Computed values

| Formula | Space group | Case | Functional | Remark | Result |
|---|---|---|---|---|---|
| orthorhombic Sc5Co2Ag | Fmmm | Pd_Ag defect, on 1 of 4 sublattice sites | PBEsol | - | substitution energy E_sub -1.19 eV |
| tetragonal Mg3HfAu4 (1 1 0) surface | P4/mmm | 9.1-Å-thick slab | r²SCAN | - | work function Φ 4.08 eV |
| orthorhombic Y2Pd3AgAl4 | C222 | Au_Pd defect (4-fold site), on 1 of 9 sublattice sites | r2SCAN-L | doubtful: it includes the strain energy of another functional's geometry | substitution energy E_sub 0.36 eV |
| tetragonal NbPt5Pd2 | I4/mmm | - | PBEsol | - | density of states N(E) averaged over approximately E_F ± 0.4 eV 0.861 states/eV per atom |
| chalcopyrite CuGaTe2 | - | Mn_Ga defect, on 1 of 10 sublattice sites | r²SCAN | - | lattice parameter a 6.033 Å; unit cell dimension c 12.04 Å; average distance from the dopant site to its 4 nearest neighbors 2.694 Å; relative change in volume per atom 0.194 % |
| WSSe | Pnma | sheet, 1 layer | HSE06+D3(BJ) | doubtful: it includes the strain energy of another functional's geometry | formation enthalpy -0.66 eV atom⁻¹ |
| monoclinic YMoN3 (1 1 0) surface | P21/m | 8.9-Å-thick slab | HSE06 | - | specific surface energy 0.87 J/m2 |
| LiIn2BiSe2 | I-4m2 | - | PET-OMAD-S (machine-learned potential) | - | polycrystalline shear modulus in the Voigt-Reuss-Hill approximation 9.76 GPa; modulus of elasticity (Hill average) 26.60 GPa; VRH Poisson's ratio 0.363; polycrystalline longitudinal sound velocity 2.829 km s⁻¹; shear sound speed (polycrystalline) 1.312 km s⁻¹; elastic Debye temperature θ_D 142.4 K |
| tetragonal Sr2MnS2F2 | P-4m2 | neutral Sr_Mn defect, periodic cell with 28 atoms | PBEsol+DMFT | - | largest lasting magnetic moment of any d shell in the paramagnetic regime 4.708 μ_B; maximum equal-time d-shell moment 4.740 μ_B |
| monoclinic InGa5Se2S4 | Cm | nanosheet, thickness 1 layer | r2SCAN+D3(BJ) | doubtful | CBM depth below vacuum 3.88 eV |
| monoclinic Al4Se5S | Cm | - | PET-OMat-S+D3(BJ) (machine-learned potential) | - | volume 22.1 Å³ per atom |
| orthorhombic PdIn2 (0 1 0) surface | Fddd | 9.8-Å-thick slab | r2SCAN+SOC | doubtful: it includes the strain energy of another functional's geometry | specific surface energy 0.78 J/m2 |
| cubic SrYPb6 | Fm-3m | neutral v_Sr defect, periodic cell with 32 atoms | r²SCAN | - | average outward displacement of the defect's nearest neighbors -0.148 Å; maximum host-atom displacement Δr_max 0.148 Å |
| monoclinic Fe2Pd8Al (1 0 0) surface | C2/m | 19.8-Å-thick slab | HSE06 | - | magnetization M 0.76 Bohr magnetons per atom |
| monoclinic Ge2ZrF8 | C2/m | nanosheet, 2 ML | r2SCAN+rVV10 | doubtful | effective mass of electrons 4.35 m₀ |
| monoclinic SnTaVS6 | Cm | - | HSE06+D3(BJ) | - | magnetization M 0.22 Bohr magnetons per atom |
| monoclinic Bi2Ge2O7 | C2/m | - | PBEsol | - | formation enthalpy -1.52 eV atom⁻¹ |
| tetragonal Pt3Al | P4/mbm | Lu_Pt defect (site 2 of 3), on 1 of 24 sublattice sites | PBEsol | - | density of states N(E) averaged over approximately E_F ± 0.4 eV 0.440 states/eV per atom |
| hexagonal In3BN4 | P63mc | - | PET-OMAD-S (machine-learned potential) | - | bulk elastic modulus 165 GPa |
| triclinic Y3CuAl3 | P-1 | Ge_Al defect (next to 2 Al), on 1 of 12 sublattice sites | LDA | - | density of states N(E) averaged over approximately E_F ± 0.4 eV 0.856 states/eV per atom |
| orthorhombic Sc3Mn2PdGe3 (0 1 0) surface | Amm2 | 5.6-Å-thick slab | HSE03 | not the ground state | calculated electronic band gap 0.00 eV |
| LaY3O6 | R3 | neutral La vacancy, 70-atom cell | LDA | - | calculated largest spacing between adjacent energy levels near the Fermi level 3.833 eV; calculated highest occupied to lowest unoccupied eigenvalue gap 0.260 eV |
| Cd5S4Se | I-4 | (100) surface, 9.3 Å film | HSE06 | - | CBM depth below vacuum 4.42 eV |
| trigonal Cs3Bi2Cl9 (10-11) surface | P321 | 10.8-Å-thick slab | MS0 | - | CBM depth below vacuum 3.10 eV |
| hcp Sn (0001) surface | - | 10.7-Å-thick slab | HSE12 | - | density of states N(E) averaged over approximately E_F ± 0.2 eV 0.453 states/eV per atom |
| monoclinic Pt4S6TeSe | Cm | - | rev-vdW-DF2 | - | formation enthalpy -0.43 eV atom⁻¹ |
| TiCu3Zn4 | P4/mmm | Mn substituting for Cu (site 2 of 3), 1 in 12 | HSE06 | doubtful: it includes the strain energy of another functional's geometry | substitution energy E_sub 1.40 eV |
| orthorhombic Pu (1 0 0) surface | Fddd | 9.6-Å-thick slab | PBEsol+SOC | - | work function Φ 3.33 eV |
| orthorhombic Co4Ni | Immm | - | r²SCAN | - | density of states N(E) averaged over approximately E_F ± 0.2 eV 0.865 states/eV per atom; spin polarisation in the vicinity of the Fermi level -69.96 %; maximum local spin moment 1.893 μ_B |
| monoclinic Fe2Pd8Ag (1 0 0) surface | C2/m | 6.6-Å-thick slab | PBEsol+SOC | - | magnetization M 0.84 Bohr magnetons per atom |
| hexagonal Mo4Co3 | P6/mmm | - | HSE06 | - | formation enthalpy 0.43 eV atom⁻¹ |
| SrCa2WN4 | Pmn21 | Ba substituting for Sr, 1 in 4 | BLYP | doubtful: it includes the strain energy of another functional's geometry | substitution energy E_sub 0.34 eV |